Calculations on a tungsten interstitial defect in gallium(III) nitride (charge +3, spin 1/2, about Cs symmetry, nucleus: Ga with 4 N at 1.88 to 2.10 Å and 1 Ga at 2.49 Å, 3.75 Å from the atom with the most spin, mean of 2 alike) with HSE (remark: the isotropic part lacks core polarization) yield a ⁶⁹Ga principal hyperfine coupling constant (smallest in magnitude) of 25.4 MHz, an intermediate-magnitude principal value of the ⁶⁹Ga hyperfine tensor of 25.9 MHz and a largest-magnitude principal value of the ⁶⁹Ga hyperfine tensor of 29.9 MHz.